Simulation summary

When CuInGaO₄ (P2/m, #10) is calculated with DFT-HSE06, the calculated Eg (direct) is 2.42 eV, the calculated band gap in the presence of spin-orbit coupling is 2.41 eV, the crystal density is 6.44 g/cm3 and the energy relative to competing phases is 16 meV atom⁻¹.
When Ti22WO48 (P2/m) is calculated with r2SCAN+U, the average volume per atom is 10.7 Å^3/atom.
We ran r2SCAN+rVV10 on Mo₃Se₂S₂₀ (P1, #1) and found that its heat of formation is -0.33 eV atom⁻¹.
We ran DFT-r2SCAN on the (1-10) surface of TaW2Mo (P1) and found that its surface energy is 3.27 J/m2.
When BaMg₂Si₂O₇ (C2/c, #15) is calculated with DFT-HSE06, the calculated Eg (direct) is 6.57 eV.
When Pb₂HfO₆ (P2/c, #13) is calculated with DFT-r2SCAN, the crystal density is 9.62 g/cm3, the energy relative to competing phases is 18 meV atom⁻¹ and the cohesion energy is 5.12 eV atom⁻¹.
When BaLa₃Sc₂Mg₂Ge₄H₃(001) surface (P4/nmm, #129) is calculated with DFT-r2SCAN, the E_vac − EF is 1.75 eV.
We ran DFT-r2SCAN on CaCeHfPN₅(102) surface (Fmmm, #69) and found that its surface energy is 1.50 J/m2.
When molybdic anhydride(010) surface (P2₁2₁2, #18) (on: anion) is calculated with DFT-r2SCAN, the E_ads(H) on an anion is -1.06 eV.
We ran DFT-HSE06 on Cs₉Ag₃As₂I₆ (R3̄m, #166) and found that its calculated Eg (direct) is 2.59 eV and its calculated band gap in the presence of spin-orbit coupling is 2.25 eV.
When zinc gallium oxide spinel is calculated with HSEsol, the heat of formation is -1.98 eV atom⁻¹.
We ran r2SCAN+rVV10 on KCu₂BS₃(011) surface (Pnma, #62) and found that its surface energy is 0.34 J/m2.
We ran DFT-PBEsol on the (010) surface of CsY3Ge5 (Cmcm) and found that its surface energy is 0.26 J/m2.
We ran r2SCAN+rVV10 on GaTi₂VO₈(001) surface (Pmma, #51) and found that its ionization energy (IE) calculated with a semilocal XC functional is 7.49 eV and its E_vac − E_CBM (semilocal DFT) is 5.73 eV.
We ran DFT-r2SCAN on ordered ZrGe₀.₇₅Si₁.₂₅ (Amm2, #38) and found that its G is 92 GPa and its elastic modulus is 222 GPa.
We ran r2SCAN+rVV10 on ordered PdTe₁.₅S₀.₅(0001) surface (P6₃mc, #186) and found that its surface energy is 0.29 J/m2.
We ran r2SCAN+U on W₇PoO₂₄ (P1̄, #2) and found that its magnetization M is 0.00 Bohr magnetons per atom.
We ran DFT-r2SCAN on Li6CaTe4 (P42/nmc) and found that its VB1–VB2 splitting at the VBM is 0.04 eV.
We ran DFT-r2SCAN on TiSn2O6 (P42/mnm) and found that its average volume per atom is 11.5 Å^3/atom.
We ran DFT-r2SCAN on Cd₂Ti₄N₃ (P3̄m1, #164) and found that its magnetization M is 0.00 Bohr magnetons per atom.
We ran DFT-r2SCAN on L12 Pt₃Ga(111) surface (Pm3̄m, #221) and found that its surface energy is 1.61 J/m2.
We ran DFT-r2SCAN on Heusler Cu₂HfAl(211) surface (Fm3̄m, #225) and found that its surface energy is 1.97 J/m2.
When wurtzite-derived zinc titanium nitride(320) surface is calculated with DFT-r2SCAN (remark: may be polar), the surface energy is 1.85 J/m2.
When Li4Ag19GaBr24 (P3m1) is calculated with r2SCAN+D4, the crystal density is 5.01 g/cm3 and the energy relative to competing phases is 88 meV atom⁻¹.